Q: What does r2SCAN on HSE06 geometries give for a substitutional Cu impurity at the Ti site in anatase (titanium(IV) oxide) (charge +1, spin 2, about Cs symmetry, nucleus: O with 2 Ti at 1.92 Å and 1 Cu at 1.96 Å, 1.96 Å from the atom with the most spin) (remark: a lower, rearranged state exists; in a test radical the isotropic part was over 25% off the all-electron value)?
A: The isotropic ¹⁷O hyperfine constant A$_{iso}$ is -15.0 MHz and the axial component of the ¹⁷O hyperfine tensor, (A∥ − A$_{iso}$)/2 is -8.80 MHz.

Task: estimate the r2SCAN-D4//PBE0-D3(BJ) result for the gas-phase reaction La(NMe2)3 + NH3 → La(NH2)(NMe2)2 + HNMe2 (remark: not checked against measurements).
Answer: reaction enthalpy at 298 K 4.4 kJ/mol

Task: estimate the LAK on r2SCAN geometries result for an O atom (neighbours Ga at 1.81 Å (which has 4 O), Ga at 1.83 Å (4 O), In at 2.26 Å (3 O); 2.77 Å from the defect) at an O vacancy holding one H (charge -1; as H on metal; the missing O was bonded to 4 In; nearest metals In at 1.9 Å, In at 2.0 Å, In at 2.5 Å, In at 2.7 Å and Ga at 3.6 Å) in InGaZnO$_4$ in a low-density amorphous state at 5.53 g/cm³ (remark: such values missed their lab check; a learned potential made the glass; metals trap two of the electrons, and in HSE06 such forms are almost never as stable as charge +1; includes a lasting rearrangement of the glass).
Answer: ¹⁷O quadrupole coupling C_Q (eQV_zz/h) 5.32 MHz and quadrupolar asymmetry 0.44

Task: estimate the HSE06 on r2SCAN geometries result for one excess In atom in amorphous carbon hydrogenated to 36 at.% H (defect charge +1, E$_F$ at mid-gap, mean over cells (lowest-energy site in each)) (remark: not checked against measurements; the glass is a bond-switching model).
Answer: solution energy referenced to the isolated In atom -0.25 eV

Task: estimate the HSE06 ΔSCF on r2SCAN geometries result for an In atom (with a share of the trapped electrons; neighbours O at 2.13, 2.14, 2.16, 2.31 and 2.61 Å; nearest metal In at 2.96 Å; 3.09 Å from the defect) at interstitial H (charge -1; as a hydroxyl; nearest metals In at 2.4 Å, In at 2.5 Å, Ga at 2.8 Å, In at 2.9 Å and In at 3.0 Å) in amorphous oxide of In and Ga in the atomic ratio 1:1 (remark: not checked against measurements; a learned potential made the glass; it may ionize in a larger cell; metals trap two of the electrons, and in HSE06 such forms are almost never as stable as charge +1; includes a lasting rearrangement of the glass; without the cell's charged background, about 0.2 eV higher per unit of positive charge).
Answer: XPS chemical shift ΔE$_b$ of the In 3d level relative to its mean in the defect-free film -0.72 eV

Q: What does scalar-relativistic r2SCAN give for the Kr + Tl system (two neutral atoms in free space) (most stable electronic state found within the spin-unrestricted approach)?
A: The ⟨S²⟩ value at R = 1.4 Å is 0.76, the ⟨S²⟩ value at R = 1.5 Å is 0.76, the ⟨S²⟩ value at R = 1.6 Å is 0.76, the ⟨S²⟩ value at R = 1.8 Å is 0.76, the ⟨S²⟩ value at R = 2 Å is 0.76 and the ⟨S²⟩ value at R = 2.2 Å is 0.75.

Q: What does HSE06 hybrid DFT give for Ga-substituted wurtzite AlN (33.3% cation-site substitution) (zero stress, single Al$_{32}$Ga$_{16}$N$_{48}$ SQS, monodomain state) (remark: not checked against measurements)?
A: The stiffness coefficient C11 is 393 GPa, the stiffness coefficient C12 is 138 GPa, the stiffness coefficient C13 is 104 GPa, the stiffness coefficient C33 is 397 GPa and the stiffness coefficient C44 is 113 GPa.

Q: What does ωB97M-V//ωB97X-D3(BJ) give for gaseous PH2(OEt) (name: ethoxyphosphine)?
A: The weight of P-centered 3p orbitals in the vertical-ionization hole orbital is 63 %, the weight of P-centered 3s orbitals in the vertical-ionization hole orbital is 15 %, the weight of H-centered 1s orbitals in the vertical-ionization hole orbital is 10 %, the weight of O-centered 2p orbitals in the vertical-ionization hole orbital is 5 % and the hole-orbital RMS radius (vertical ionisation) is 1.5 angstrom.

Q: What does r2SCAN+rVV10 give for the reaction ZrI4* → Zr vacancy + ZrI4(g) at a top Zr atom (originally bonded to already come out onto the surface, 6.4 Å from its site, and has 6 F) on F-covered monoclinic ZrO$_2$($\bar{1}$11), 18.0 F atoms/nm² (on a reconstructed surface, cell area 1.33 nm²) (remark: not checked against measurements; a state may be metastable; includes a rearrangement of the surface; the surface has many rebuilt forms, and lower ones may exist; the surface is metastable, as it has a lower form)?
A: The E$_{des}$ of the etch product is 2.08 eV.

Q: What does RPBE//r2SCAN+rVV10 give for AlN(10-10), with one F on each top Al and one H on each top N, after adsorbing 4.3 HF per nm² (0.93 nm^2 surface supercell) (remark: a rebuilt layer, which a real surface needn't reach)?
A: The modification-induced vacuum level shift, measured against the potential deep inside the slab is -0.80 eV.

Task: estimate the ωB97X-D3(BJ) result for gaseous GaH2(NMe3)⁻ (singlet, anion of: dihydrido(trimethylamine)gallium).
Answer: distance from the gallium centre to a ligand hydrogen atom 1.722 angstrom, distance between the gallium and nitrogen atoms 2.481 angstrom, bond angle ∠(H–Ga–H) 96 deg and θ_H-Ga-N 84 deg

Task: estimate the HSE06-D3(BJ)//r2SCAN+rVV10 result for the etch step (*N)2(*NH)SiH + HF(g) + H2O(g) → (*N)2(*NH)SiF + H2(g) + H2O(g) (HF replacing H, with H2O as the proton's relay) on β-Si$_3$N$_4$(0001) with a mixed termination of 6.0 NH$_2$ nm⁻² and 6.0 NH nm⁻² (supercell cross-section 1.50 nm²).
Answer: calculated E$_{gap}$ (thin slab, incl. surface states, before reaction) 4.23 eV, E$_{HOMO}$ − E$_{vac}$ of the slab before reaction -4.96 eV, LUMO level of the slab before the etch step (E$_{vac}$ = 0) -0.73 eV, calculated thin-slab energy gap at the reaction saddle point, taking surface states into account 4.16 eV, calculated HOMO–LUMO gap of the thin slab after the step (including surface states, any gaseous product removed) 4.30 eV and vacuum-referenced energy of the slab's highest occupied state after reaction and desorption of any volatile product -5.04 eV

Q: What does optB88-vdW//r2SCAN+rVV10 give for the reaction O-H* + HfCl4 → O-HfCl3* + HCl at a full inhibitor layer of bis(dimethylamino)dimethylsilane (bound by SiMe2(NMe2)2 + H* → SiC4H12N* + C2H7N; 3.1 per nm²) on a-Ta$_2$O$_5$ with a surface OH coverage of 4.7 per nm² (simulation cell cross-section 1.27 nm²) (remark: not checked against measurements; one patch of a glass that a learned potential made; the separated products may be too high; the slab has a lower form)?
A: The net reaction energy with reactants and products at infinite separation is 0.90 eV.

Task: estimate the B2GP-PLYP-D3(BJ)//ωB97X-D3(BJ) result for the gas-phase dissociative ionization e⁻ + HfCl3(OPh) → HfCl2(OPh)⁺ + Cl + 2 e⁻ (remark: not checked against measurements).
Answer: 0 K thermochemical threshold energy 12.40 eV

Q: What does transition-state theory on r2SCAN+rVV10 give for MoO2Cl2 adsorbed on a full inhibitor layer of acetic acid (bound by AcOH + OH* → C2H3O2* + H2O; 3.4 per nm²), less one molecule per cell, on amorphous WO$_3$ with an OH density of 4.1 nm⁻², as a model of native W oxide (1.46 nm² supercell, gas pressure 10 Pa) (remark: not checked against measurements; one patch of a glass that a learned potential made; with estimated vibrations)?
A: The lg θ$_{eq}$ for molecular adsorption at 400 °C, with no reactions considered is -7.5.

Q: What does optB88-vdW//rev-vdW-DF2 give for an adlayer of atomic Mo on Mo/N-terminated β-Mo2N(001) (cell cross-section 1.08 nm^2) (remark: not checked against measurements; at best metastable in rev-vdW-DF2; lies above a mixture of thinner and denser layers in rev-vdW-DF2)?
A: The average formation energy per adsorbate with respect to solid Mo, 11.1 adsorbates/nm² is 0.84 eV.

Task: estimate the r2SCAN on r2SCAN+rVV10 geometries result for a surface Mo atom (bonded to 10 Mo, and to 2 C of the adsorbate; 0.1 Å above the adsorbate-free surface's top heavy atom) beside the adsorbed product of the step aniline → NHPh* + H* (aniline dissociates at a bond to H) on Mo(110) (clean surface) (surface concentration Γ = 0.89 nm⁻²) (remark: the product may have lower forms).
Answer: Q$_{Bader}$ of Mo (ground state) 0.28 e and final-state Bader charge of Mo, including the core-hole charge -0.18 e

Q: What does HSE06 + one-dimensional multiphonon theory give for a substitutional Re impurity at the Si site in zinc-blende Si$_{0.5}$Ge$_{0.5}$ (No. 216) (ordered-alloy cell, N↑ − N↓ equivalent to 2 μB with defect charge +1 and 1 μB with defect charge 0) (remark: other routes probably dominate; depends on where the coupling is taken; such values missed their lab check badly, and real capture can be far faster)?
A: The σ$_p$(T = 300 K) for direct multiphonon capture of a hole at a defect of charge 0 is 3.3e-20 cm², the σ$_p$(T = 150 K) for direct multiphonon capture of a hole at a defect of charge 0 is 5.8e-20 cm², the σ$_p$(T = 450 K) for direct multiphonon capture of a hole at a defect of charge 0 is 2.2e-20 cm², the direct multiphonon rate coefficient for hole capture at T = 300 K into the defect with initial charge q = 0 is 5.6e-13 cm³/s and the apparent activation energy E$_σ$ for hole capture at charge 0, from the cross-section near 300 K is -0.02 eV.

Q: What does rev-vdW-DF2 give for the band of the bend of SiH bonded to two Si and Sn (the lower in wavenumber of 2 such; one mode per cell) at the reacting site after the step SiH4(g) → SiH3* + H* (at the two atoms of one dimer (bare Si and bare Sn)) on adsorbate-free Si(001)-(2x1) (supercell cross-section 2.4 nm²) (remark: the product may have lower forms)?
A: The harmonic frequency is 546 1/cm.

Q: What does PBEsol + defect scattering theory give for CuAl (No. 12) (β = 125°) (remark: not checked against measurements)?
A: The ρ₀ per at.% excess Cu (dilute, Cu on the Al 2d site) is 2.68 μΩ·cm.

Q: What does DFT-LDA give for Al-doped rutile TiO$_2$ with 1 Al replacing Ti and 1 interstitial H per 8 formula units (lowest-energy ordering identified, epitaxial (001) film strained biaxially by +2%, P1, parent rutile axes with a ≤ b, single-domain state at T = 0 K, strain held fixed) (remark: the same calculation in r2SCAN+rVV10 missed its lab check; undoped rutile TiO2 comes out much too soft)?
A: The minimum principal static relative permittivity is 72.5, the second-largest principal static dielectric constant is 92.6 and the ε$_{static}$ (largest eigenvalue) is 160.

Task: estimate the r2SCAN+rVV10 result for chlorine-modified α-quartz SiO$_2$(0001), obtained from the bare siloxane-terminated surface by replacing 0.7 O/nm² with 2 Cl apiece (1.44 nm^2 surface supercell).
Answer: highest occupied energy level in the top half of the slab with respect to vacuum -8.27 eV and LUMO level of the upper half of the slab relative to vacuum -1.54 eV

Task: estimate the ωB97X-D3(BJ) result for the vapor-phase exchange reaction of TaI$_5$ with SiH$_3$N(CH$_3$)$_2$ yielding Ta(N(CH$_3$)$_2$)I4 and SiH$_3$I.
Answer: entropy of activation at 298 K with respect to the free reactants (singlet channel, 1 bar standard state) -211.8 J/(mol K) and vibrational zero-point component of Δ‡H on the singlet PES referenced to the separated reactants 8.8 kJ/mol

Task: estimate the DD-RSH-CAM result for a substitutional Si impurity at the O site in m-hafnium dioxide (Wyckoff position 4e, coordinated by 3 Hf and 1 O at an average distance of 2.19 Å).
Answer: upper limit of the stable charge-state range 6 e and lower end of the stable charge-state range -4 e